{"formula": "Zr₂NiZn₁₆ intermetallic", "sg": "R3m", "xc": "DFT-r2SCAN", "Im ε_inter at ħω = 3 eV": 23, "Im ε_inter at ħω = 5 eV": 8.7}
{"formula": "Ba₃Ca₃Ag₄ intermetallic", "sg": "Amm2", "xc": "DFT-r2SCAN", "Im ε_inter at ħω = 3 eV": 4.7, "Im ε_inter at ħω = 5 eV": 3.0}
{"formula": "Sc2Mg3Zn3", "sg": "R3m", "xc": "DFT-r2SCAN", "Im ε_inter at ħω = 3 eV": 14, "Im ε_inter at ħω = 5 eV": 7.2}
{"formula": "cerium magnesium germanide Ce₆Mg₂₃Ge", "sg": "Fm-3m", "xc": "DFT-r2SCAN", "Im ε_inter at ħω = 0.5 eV": 86, "Im ε_inter at ħω = 0.75 eV": 81, "Im ε_inter at ħω = 1 eV": 47, "Im ε_inter at ħω = 1.25 eV": 35, "Im ε_inter at ħω = 1.5 eV": 27, "Im ε_inter at ħω = 2 eV": 17}
{"formula": "BaPt2SnSb", "sg": "P21/m", "xc": "DFT-r2SCAN", "Im ε_inter at ħω = 3 eV": 7.0, "Im ε_inter at ħω = 5 eV": 7.9}
{"formula": "Au₇Bi₂ intermetallic", "sg": "R-3m", "xc": "DFT-r2SCAN", "Im ε_inter at ħω = 3 eV": 13, "Im ε_inter at ħω = 5 eV": 6.0}
{"formula": "Ir₂ZrIn intermetallic", "sg": "Pmmm", "xc": "DFT-r2SCAN", "Im ε_inter at ħω = 3 eV": 17, "Im ε_inter at ħω = 5 eV": 14}
{"formula": "Ca₈LaPt₆ intermetallic", "sg": "R-3", "xc": "DFT-r2SCAN", "Im ε_inter at ħω = 0.5 eV": 57, "Im ε_inter at ħω = 0.75 eV": 45, "Im ε_inter at ħω = 1 eV": 37, "Im ε_inter at ħω = 1.25 eV": 25, "Im ε_inter at ħω = 1.5 eV": 15, "Im ε_inter at ħω = 2 eV": 5.4}
{"formula": "gold tin niobium sulfide AuSnNb₂S₄", "sg": "P-3m1", "xc": "DFT-r2SCAN", "Im ε_inter at ħω = 0.5 eV": 6.3, "Im ε_inter at ħω = 0.75 eV": 3.8, "Im ε_inter at ħω = 1 eV": 5.7, "Im ε_inter at ħω = 1.25 eV": 10, "Im ε_inter at ħω = 1.5 eV": 9.7, "Im ε_inter at ħω = 2 eV": 13}
{"formula": "LaCuGa₃ intermetallic", "sg": "I-4m2", "xc": "DFT-r2SCAN", "Im ε_inter at ħω = 0.5 eV": 18, "Im ε_inter at ħω = 0.75 eV": 29, "Im ε_inter at ħω = 1 eV": 31, "Im ε_inter at ħω = 1.25 eV": 29, "Im ε_inter at ħω = 1.5 eV": 24, "Im ε_inter at ħω = 2 eV": 22}
{"formula": "YCu₅Au₇ intermetallic", "sg": "Imm2", "xc": "DFT-r2SCAN", "Im ε_inter at ħω = 3 eV": 10, "Im ε_inter at ħω = 5 eV": 4.7}
{"formula": "Sr₂PdCu₃Ga₄ intermetallic", "sg": "P-4m2", "xc": "DFT-r2SCAN", "Im ε_inter at ħω = 3 eV": 4.7, "Im ε_inter at ħω = 5 eV": 6.2}
{"formula": "CaMgZn intermetallic", "sg": "Pbcm", "xc": "DFT-r2SCAN", "Im ε_inter at ħω = 0.5 eV": 105, "Im ε_inter at ħω = 0.75 eV": 64, "Im ε_inter at ħω = 1 eV": 43, "Im ε_inter at ħω = 1.25 eV": 39, "Im ε_inter at ħω = 1.5 eV": 24, "Im ε_inter at ħω = 2 eV": 10}
{"formula": "palladium rhodium sulfide PdRh₂S₄", "sg": "Fd-3m", "xc": "DFT-r2SCAN", "Im ε_inter at ħω = 0.5 eV": 39, "Im ε_inter at ħω = 0.75 eV": 12, "Im ε_inter at ħω = 1 eV": 4.9, "Im ε_inter at ħω = 1.25 eV": 4.8, "Im ε_inter at ħω = 1.5 eV": 9.5, "Im ε_inter at ħω = 2 eV": 17}
{"formula": "MgRhAu intermetallic", "sg": "Cm", "xc": "DFT-r2SCAN", "Im ε_inter at ħω = 3 eV": 12, "Im ε_inter at ħω = 5 eV": 5.4}
{"formula": "La3 P1 Se2", "sg": "C2/c", "xc": "r²SCAN+rVV10", "Im ε_inter at ħω = 0.5 eV": 14, "Im ε_inter at ħω = 0.75 eV": 2.8, "Im ε_inter at ħω = 1 eV": 1.3, "Im ε_inter at ħω = 1.25 eV": 0.86, "Im ε_inter at ħω = 1.5 eV": 0.72, "Im ε_inter at ħω = 2 eV": 1.2}
{"formula": "Mg2NiIr3Ge4", "sg": "P-4m2", "xc": "DFT-r2SCAN", "Im ε_inter at ħω = 0.5 eV": 80, "Im ε_inter at ħω = 0.75 eV": 62, "Im ε_inter at ħω = 1 eV": 35, "Im ε_inter at ħω = 1.25 eV": 30, "Im ε_inter at ħω = 1.5 eV": 27, "Im ε_inter at ħω = 2 eV": 21}
{"formula": "neodymium nickel phosphide NdNi₂P₂", "sg": "I4/mmm", "xc": "DFT-r2SCAN", "Im ε_inter at ħω = 0.5 eV": 19, "Im ε_inter at ħω = 0.75 eV": 30, "Im ε_inter at ħω = 1 eV": 33, "Im ε_inter at ħω = 1.25 eV": 25, "Im ε_inter at ħω = 1.5 eV": 19, "Im ε_inter at ħω = 2 eV": 15}
{"formula": "S1 Se2 Sn3", "sg": "P-3m1", "xc": "r²SCAN+rVV10", "Im ε_inter at ħω = 3 eV": 19, "Im ε_inter at ħω = 5 eV": 4.8}
{"formula": "TiNbMoIr intermetallic", "sg": "F-43m", "xc": "DFT-r2SCAN", "Im ε_inter at ħω = 0.5 eV": 22, "Im ε_inter at ħω = 0.75 eV": 46, "Im ε_inter at ħω = 1 eV": 39, "Im ε_inter at ħω = 1.25 eV": 26, "Im ε_inter at ħω = 1.5 eV": 37, "Im ε_inter at ħω = 2 eV": 54}
{"formula": "Li1 Pb2 Sb1 Se4", "sg": "Imma", "xc": "r²SCAN+rVV10", "Im ε_inter at ħω = 3 eV": 16, "Im ε_inter at ħω = 5 eV": 7.5}
{"formula": "TaAuZn₂ intermetallic", "sg": "P4mm", "xc": "DFT-r2SCAN", "Im ε_inter at ħω = 0.5 eV": 30, "Im ε_inter at ħω = 0.75 eV": 20, "Im ε_inter at ħω = 1 eV": 34, "Im ε_inter at ħω = 1.25 eV": 28, "Im ε_inter at ħω = 1.5 eV": 31, "Im ε_inter at ħω = 2 eV": 23}
{"formula": "TiRh₂ intermetallic", "sg": "Pnma", "xc": "DFT-r2SCAN", "Im ε_inter at ħω = 0.5 eV": 95, "Im ε_inter at ħω = 0.75 eV": 52, "Im ε_inter at ħω = 1 eV": 44, "Im ε_inter at ħω = 1.25 eV": 43, "Im ε_inter at ħω = 1.5 eV": 36, "Im ε_inter at ħω = 2 eV": 29}
{"formula": "calcium palladium arsenide Ca₂Pd₃As", "sg": "R-3m", "xc": "DFT-r2SCAN", "Im ε_inter at ħω = 0.5 eV": 65, "Im ε_inter at ħω = 0.75 eV": 50, "Im ε_inter at ħω = 1 eV": 38, "Im ε_inter at ħω = 1.25 eV": 24, "Im ε_inter at ħω = 1.5 eV": 16, "Im ε_inter at ħω = 2 eV": 11}
{"formula": "3R-NbSe₂", "xc": "r²SCAN+rVV10", "Im ε_inter at ħω = 0.5 eV": 0.00, "Im ε_inter at ħω = 0.75 eV": 0.03, "Im ε_inter at ħω = 1 eV": 3.2, "Im ε_inter at ħω = 1.25 eV": 4.6, "Im ε_inter at ħω = 1.5 eV": 8.1, "Im ε_inter at ħω = 2 eV": 5.6}
{"formula": "calcium zinc gallium germanide Ca₃ZnGa₃Ge₂", "sg": "P-62m", "xc": "DFT-r2SCAN", "Im ε_inter at ħω = 3 eV": 15, "Im ε_inter at ħω = 5 eV": 5.0}
{"formula": "barium strontium palladium germanide BaSrPd₄Ge₂", "sg": "P-6m2", "xc": "DFT-r2SCAN", "Im ε_inter at ħω = 0.5 eV": 10, "Im ε_inter at ħω = 0.75 eV": 4.4, "Im ε_inter at ħω = 1 eV": 4.7, "Im ε_inter at ħω = 1.25 eV": 5.5, "Im ε_inter at ħω = 1.5 eV": 11, "Im ε_inter at ħω = 2 eV": 8.2}
{"formula": "LaYGa₃ intermetallic", "sg": "Cmcm", "xc": "DFT-r2SCAN", "Im ε_inter at ħω = 3 eV": 13, "Im ε_inter at ħω = 5 eV": 10}
{"formula": "Mg3Ga4Al2", "sg": "C2/m", "xc": "DFT-r2SCAN", "Im ε_inter at ħω = 0.5 eV": 41, "Im ε_inter at ħω = 0.75 eV": 39, "Im ε_inter at ħω = 1 eV": 38, "Im ε_inter at ħω = 1.25 eV": 37, "Im ε_inter at ħω = 1.5 eV": 30, "Im ε_inter at ħω = 2 eV": 39}
{"formula": "CuAu₈Zn₂ intermetallic", "sg": "C2/m", "xc": "DFT-r2SCAN", "Im ε_inter at ħω = 3 eV": 7.7, "Im ε_inter at ħω = 5 eV": 4.7}
{"formula": "Zr₂Mn₃Ni intermetallic", "sg": "R-3m", "xc": "DFT-r2SCAN", "Im ε_inter at ħω = 0.5 eV": 40, "Im ε_inter at ħω = 0.75 eV": 45, "Im ε_inter at ħω = 1 eV": 45, "Im ε_inter at ħω = 1.25 eV": 35, "Im ε_inter at ħω = 1.5 eV": 28, "Im ε_inter at ħω = 2 eV": 22}
{"formula": "C1 P2 Ru2 Y2", "sg": "C2/m", "xc": "DFT-r2SCAN", "Im ε_inter at ħω = 0.5 eV": 23, "Im ε_inter at ħω = 0.75 eV": 24, "Im ε_inter at ħω = 1 eV": 25, "Im ε_inter at ħω = 1.25 eV": 23, "Im ε_inter at ħω = 1.5 eV": 22, "Im ε_inter at ħω = 2 eV": 19}